Formula  Space group  Functional  Result
Y$_{12}$Co$_6$Al  Im$\bar{3}$, #204  DFT-r2SCAN  mean spins by Hirshfeld partitioning (Co) 0.90 μB
Sc$_4$CoPdCu$_2$  R$\bar{3}$m, #166  DFT-r2SCAN  mean spins by Hirshfeld partitioning (Co) 1.27 μB
HfZrFe$_2$  Fm$\bar{3}$m, #225  DFT-r2SCAN  mean spins by Hirshfeld partitioning (Fe) 1.18 μB
Sc$_4$CoPd$_2$  R$\bar{3}$m, #166  DFT-r2SCAN  mean spins by Hirshfeld partitioning (Co) 1.15 μB
Ti$_2$CrRh  P4/mmm, #123  DFT-r2SCAN  mean spins by Hirshfeld partitioning (Cr) 1.65 μB
TiTaMn  Imma, #74  DFT-r2SCAN  mean spins by Hirshfeld partitioning (Mn) 1.90 μB
Sc12Co6Ge  Im-3  DFT-r2SCAN  mean spins by Hirshfeld partitioning (Co) 0.62 μB
Ti$_2$CrIn  P4/mmm, #123  DFT-r2SCAN  mean spins by Hirshfeld partitioning (Cr) 1.03 μB